Computed values

wurtzite GaN co-doped with Be (4.17% of cation sites) and Ge (4.17% of cation sites) (zero stress, one Ga44Be2Ge2N48 special quasirandom structure (SQS), single-domain) was studied in PBEsol (remark: not checked against measurements), where its stiffness coefficient C11 equals 346 GPa, its stiffness coefficient C12 equals 126 GPa, its stiffness coefficient C13 equals 91 GPa, its stiffness coefficient C33 equals 382 GPa and its stiffness coefficient C44 equals 93 GPa.

Hf0.5Zr0.5O2 in the polar orthorhombic Pca2_1 structure with Gd replacing 6.25% and Si replacing 3.12% of the cations, charge-balanced by vacancies on 1.56% of the O sites (mechanically free, single Zr15Hf14Gd2SiO63 SQS, monodomain, long axis as 1, polarization as 3, sign of P taken from the fluorite reference) was studied in LDA (remark: not checked against measurements), where its stiffness coefficient C11 equals 359 GPa, its stiffness coefficient C22 equals 384 GPa, its stiffness coefficient C33 equals 383 GPa, its stiffness coefficient C23 equals 137 GPa, its stiffness coefficient C13 equals 131 GPa and its stiffness coefficient C12 equals 150 GPa.

Within PBEsol, Ca-doped polar orthorhombic (Pca2_1) HfO2 with Ca on 3.12% of cation sites, compensating vacancies on 1.56% and uncompensated vacancies on 1.56% of the O sites (mechanically free, single Hf31CaO62 SQS, monodomain, long axis as 1, polarization as 3, sign of P taken from the fluorite reference) (remark: not checked against measurements) is found to have a stiffness coefficient C11 of 372 GPa, a stiffness coefficient C22 of 373 GPa, a stiffness coefficient C33 of 370 GPa, a stiffness coefficient C23 of 127 GPa, a stiffness coefficient C13 of 118 GPa and a stiffness coefficient C12 of 149 GPa.

Within r2SCAN, wurtzite GaN co-doped with Zn (8.33% of cation sites) and Zr (8.33% of cation sites) ((0001) film, +2% biaxial strain, one Ga40Zn4Zr4N48 SQS, single-domain) (remark: not checked against measurements) is found to have a stiffness coefficient C11 of 295 GPa, a stiffness coefficient C12 of 108 GPa, a stiffness coefficient C13 of 95 GPa, a stiffness coefficient C33 of 296 GPa and a stiffness coefficient C44 of 89 GPa.

Within HSE06, vacancy-compensated Ho-doped Pca2₁ HfO2, Ho on 12.5% of cation sites and vacancies on 3.12% of O sites (mechanically free, single Hf28Ho4O62 SQS, monodomain, long axis as 1, polarization as 3, sign of P taken from the fluorite reference) (remark: not checked against measurements) is found to have a stiffness coefficient C11 of 327 GPa, a stiffness coefficient C22 of 388 GPa, a stiffness coefficient C33 of 392 GPa, a stiffness coefficient C23 of 130 GPa, a stiffness coefficient C13 of 103 GPa and a stiffness coefficient C12 of 136 GPa.

Within r2SCAN+rVV10, ferroelectric orthorhombic Hf0.5Zr0.5O2 (space group Pca21) with 3.12% of the anion sites occupied by N and 3.12% by F (mechanically free, single Hf16Zr16O60N2F2 SQS, monodomain, long axis as 1, polarization as 3, sign of P taken from the fluorite reference) (remark: not checked against measurements) is found to have a stiffness coefficient C11 of 395 GPa, a stiffness coefficient C22 of 404 GPa, a stiffness coefficient C33 of 403 GPa, a stiffness coefficient C23 of 135 GPa, a stiffness coefficient C13 of 117 GPa and a stiffness coefficient C12 of 152 GPa.

Sr-doped polar orthorhombic (Pca2_1) HfO2 with Sr on 3.12% of cation sites, compensating vacancies on 1.56% and uncompensated vacancies on 1.56% of the O sites (mechanically free, single Hf31SrO62 SQS, monodomain, long axis as 1, polarization as 3, sign of P taken from the fluorite reference) was studied in PBEsol (remark: not checked against measurements), where its stiffness coefficient C11 equals 366 GPa, its stiffness coefficient C22 equals 365 GPa, its stiffness coefficient C33 equals 361 GPa, its stiffness coefficient C23 equals 122 GPa, its stiffness coefficient C13 equals 115 GPa and its stiffness coefficient C12 equals 144 GPa.

Within r2SCAN, polar orthorhombic (Pca21) ZrO2 with Ba on 6.25% of the cation sites and Nb on 12.5% of the cation sites (stress-free, one quasi-random Zr26Nb4Ba2O64 cell, single domain, axis 1 the long one and 3 along the polarization as counted from fluorite) (remark: not checked against measurements) is found to have a stiffness coefficient C11 of 252 GPa, a stiffness coefficient C22 of 314 GPa, a stiffness coefficient C33 of 305 GPa, a stiffness coefficient C23 of 100 GPa, a stiffness coefficient C13 of 67 GPa and a stiffness coefficient C12 of 91 GPa.